- rhombohedral BaO6Se2Sr (R-3, #148), n-type carriers: HSE06 + spin-orbit coupling Seebeck coefficient at 600 K and a carrier concentration of 1e+18 cm⁻³ -777 μV K⁻¹, Seebeck coefficient at 600 K and a carrier concentration of 1e+19 cm⁻³ -579 μV K⁻¹, Seebeck coefficient at 600 K and a carrier concentration of 1e+20 cm⁻³ -380 μV K⁻¹, Seebeck coefficient at 600 K and a carrier concentration of 1e+21 cm⁻³ -181 μV K⁻¹
- orthorhombic AlCuS4Sn (Imma, #74), mobile holes (h⁺): r2SCAN + spin-orbit coupling (remark: The undoped crystal's own electrons and holes change the coefficient by 10 μV/K or more up to 10¹⁸ per cm³ at 600 K and up to 10¹⁹ at 900 K, and the second set's often at heavier doping and lower temperature too. Those values, of which some even have their sign reversed, hang on the gap, and on giving electrons and holes the same relaxation time. r2SCAN usually makes a gap too narrow. HSE06 gives these bands a gap of 1.46 eV) Seebeck coefficient at 600 K and a carrier concentration of 1e+18 cm⁻³ 744 μV K⁻¹, Seebeck coefficient at 600 K and a carrier concentration of 1e+19 cm⁻³ 565 μV K⁻¹, Seebeck coefficient at 600 K and a carrier concentration of 1e+20 cm⁻³ 367 μV K⁻¹, Seebeck coefficient at 600 K and a carrier concentration of 1e+21 cm⁻³ 171 μV K⁻¹
- tetragonal NdOSbZn (P4/nmm, #129), mobile holes (h⁺): r2SCAN + spin-orbit coupling (remark: The undoped crystal's own electrons and holes change the coefficient by 10 μV/K or more up to 10¹⁸ per cm³ at 300 K, up to 10¹⁹ at 600 K and up to 10²⁰ at 900 K, and the second set's often at heavier doping and lower temperature too. Those values, of which some even have their sign reversed, hang on the gap, and on giving electrons and holes the same relaxation time. r2SCAN usually makes a gap too narrow. In the DFT code and without spin-orbit coupling, HSE06 gives these bands a gap of 0.83 eV) Seebeck coefficient at 600 K and a carrier concentration of 1e+18 cm⁻³ -20 μV K⁻¹, Seebeck coefficient at 600 K and a carrier concentration of 1e+19 cm⁻³ 283 μV K⁻¹, Seebeck coefficient at 600 K and a carrier concentration of 1e+20 cm⁻³ 200 μV K⁻¹, Seebeck coefficient at 600 K and a carrier concentration of 1e+21 cm⁻³ 79 μV K⁻¹
- tetragonal Ge2Lu2Mg (P4/mbm, #127), n-type carriers: HSE06 + spin-orbit coupling Seebeck coefficient at 600 K and a carrier concentration of 1e+18 cm⁻³ 6 μV K⁻¹, Seebeck coefficient at 600 K and a carrier concentration of 1e+19 cm⁻³ 6 μV K⁻¹, Seebeck coefficient at 600 K and a carrier concentration of 1e+20 cm⁻³ 6 μV K⁻¹, Seebeck coefficient at 600 K and a carrier concentration of 1e+21 cm⁻³ 5 μV K⁻¹
- triclinic BaCu2P2S6 (P-1, #2), n-type carriers: r2SCAN + spin-orbit coupling Seebeck coefficient at 600 K and a carrier concentration of 1e+18 cm⁻³ -665 μV K⁻¹, Seebeck coefficient at 600 K and a carrier concentration of 1e+19 cm⁻³ -467 μV K⁻¹, Seebeck coefficient at 600 K and a carrier concentration of 1e+20 cm⁻³ -273 μV K⁻¹, Seebeck coefficient at 600 K and a carrier concentration of 1e+21 cm⁻³ -99 μV K⁻¹
- rhombohedral CdIn4P4Se (R3m, #160), n-type carriers: HSE06 + spin-orbit coupling Seebeck coefficient at 600 K and a carrier concentration of 1e+18 cm⁻³ -284 μV K⁻¹, Seebeck coefficient at 600 K and a carrier concentration of 1e+19 cm⁻³ -118 μV K⁻¹
- cubic HfMg2O4 (Fd-3m, #227), n-type carriers: HSE06 + spin-orbit coupling Seebeck coefficient at 600 K and a carrier concentration of 1e+18 cm⁻³ -463 μV K⁻¹, Seebeck coefficient at 600 K and a carrier concentration of 1e+19 cm⁻³ -268 μV K⁻¹, Seebeck coefficient at 600 K and a carrier concentration of 1e+20 cm⁻³ -103 μV K⁻¹
- Li2O2 (Pnma), electrons: HSE06 + spin-orbit coupling Seebeck coefficient at 600 K and a carrier concentration of 1e+18 cm⁻³ -795 μV K⁻¹, Seebeck coefficient at 600 K and a carrier concentration of 1e+19 cm⁻³ -597 μV K⁻¹, Seebeck coefficient at 600 K and a carrier concentration of 1e+20 cm⁻³ -398 μV K⁻¹, Seebeck coefficient at 600 K and a carrier concentration of 1e+21 cm⁻³ -203 μV K⁻¹
- monoclinic O9Pb3Ti2Zr (Cm, #8), n-type carriers: HSE06 + spin-orbit coupling Seebeck coefficient at 600 K and a carrier concentration of 1e+18 cm⁻³ -681 μV K⁻¹, Seebeck coefficient at 600 K and a carrier concentration of 1e+19 cm⁻³ -483 μV K⁻¹, Seebeck coefficient at 600 K and a carrier concentration of 1e+20 cm⁻³ -290 μV K⁻¹, Seebeck coefficient at 600 K and a carrier concentration of 1e+21 cm⁻³ -110 μV K⁻¹
- tetragonal potassium azide, n-type carriers: r2SCAN + spin-orbit coupling Seebeck coefficient at 600 K and a carrier concentration of 1e+18 cm⁻³ -642 μV K⁻¹, Seebeck coefficient at 600 K and a carrier concentration of 1e+19 cm⁻³ -444 μV K⁻¹, Seebeck coefficient at 600 K and a carrier concentration of 1e+20 cm⁻³ -257 μV K⁻¹, Seebeck coefficient at 600 K and a carrier concentration of 1e+21 cm⁻³ -121 μV K⁻¹
- monoclinic O6SnTa2 (C2/m, #12), mobile holes (h⁺): r2SCAN + spin-orbit coupling Seebeck coefficient at 600 K and a carrier concentration of 1e+18 cm⁻³ 743 μV K⁻¹, Seebeck coefficient at 600 K and a carrier concentration of 1e+19 cm⁻³ 545 μV K⁻¹, Seebeck coefficient at 600 K and a carrier concentration of 1e+20 cm⁻³ 348 μV K⁻¹, Seebeck coefficient at 600 K and a carrier concentration of 1e+21 cm⁻³ 158 μV K⁻¹
- orthorhombic Na2PdSe2 (Cmc2_1, #36), mobile holes (h⁺): HSE06 + spin-orbit coupling Seebeck coefficient at 600 K and a carrier concentration of 1e+18 cm⁻³ 666 μV K⁻¹, Seebeck coefficient at 600 K and a carrier concentration of 1e+19 cm⁻³ 468 μV K⁻¹, Seebeck coefficient at 600 K and a carrier concentration of 1e+20 cm⁻³ 275 μV K⁻¹, Seebeck coefficient at 600 K and a carrier concentration of 1e+21 cm⁻³ 109 μV K⁻¹
- PNF2 (Cmc21), holes: HSE06 + spin-orbit coupling Seebeck coefficient at 600 K and a carrier concentration of 1e+18 cm⁻³ 852 μV K⁻¹, Seebeck coefficient at 600 K and a carrier concentration of 1e+19 cm⁻³ 654 μV K⁻¹, Seebeck coefficient at 600 K and a carrier concentration of 1e+20 cm⁻³ 456 μV K⁻¹, Seebeck coefficient at 600 K and a carrier concentration of 1e+21 cm⁻³ 258 μV K⁻¹
- BaGaAlSe4 (P4/nbm), electrons: HSE06 + spin-orbit coupling Seebeck coefficient at 600 K and a carrier concentration of 1e+18 cm⁻³ -445 μV K⁻¹, Seebeck coefficient at 600 K and a carrier concentration of 1e+19 cm⁻³ -252 μV K⁻¹, Seebeck coefficient at 600 K and a carrier concentration of 1e+20 cm⁻³ -97 μV K⁻¹
- tetragonal AsBaNSr2 (P4/mmm, #123), n-type carriers: HSE06 + spin-orbit coupling Seebeck coefficient at 600 K and a carrier concentration of 1e+18 cm⁻³ -417 μV K⁻¹, Seebeck coefficient at 600 K and a carrier concentration of 1e+19 cm⁻³ -248 μV K⁻¹, Seebeck coefficient at 600 K and a carrier concentration of 1e+20 cm⁻³ -112 μV K⁻¹
- tetragonal AlGaMgTe4 (I-4, #82), mobile holes (h⁺): r2SCAN + spin-orbit coupling Seebeck coefficient at 600 K and a carrier concentration of 1e+18 cm⁻³ 631 μV K⁻¹, Seebeck coefficient at 600 K and a carrier concentration of 1e+19 cm⁻³ 434 μV K⁻¹, Seebeck coefficient at 600 K and a carrier concentration of 1e+20 cm⁻³ 244 μV K⁻¹, Seebeck coefficient at 600 K and a carrier concentration of 1e+21 cm⁻³ 93 μV K⁻¹